DFT results

InGaZnO4 (amorphous), Ga atom (bonded to 4 O; 3.77 Å from the defect) at an O vacancy (charge +2; the missing O was bonded to 3 In and 1 Zn; nearest metals In at 2.2 Å, In at 2.4 Å, Zn at 2.5 Å, In at 2.5 Å and Zn at 3.1 Å)
functional: r²SCAN
remark: not checked against measurements; a learned potential made the glass; without the cell's charged background, about 0.2 eV higher per unit of positive charge; with the core hole its sign may differ
initial-state contribution to the Ga 1s binding energy shift from the average over Ga atoms in the defect-free film: 0.44 eV
initial-state Ga 1s core-level shift (CLS) from the same atom's binding energy in the pristine structure: 0.35 eV

α-cristobalite SiO2(101) with 4.9 single silanols per nm², reaction O-H* + SiH2(NHtBu)2 → O-SiH2(NHtBu)* + tBuNH2 (first ligand exchange), 1.63 nm² cell
functional: transition-state theory on HSE06-D3(BJ)//r2SCAN+rVV10
remark: r2SCAN+rVV10 missed its lab check on barriers
log10 of the rate coefficient in s⁻¹ for crossing the barrier out of the adsorbed state at 100 °C: 6.9
log10 of the rate coefficient in s⁻¹ for crossing the barrier out of the adsorbed state at 200 °C: 8.1
log10 of the rate coefficient in s⁻¹ for crossing the barrier out of the adsorbed state at 300 °C: 8.8
log10 of the rate coefficient in s⁻¹ for crossing the barrier out of the adsorbed state at 400 °C: 9.3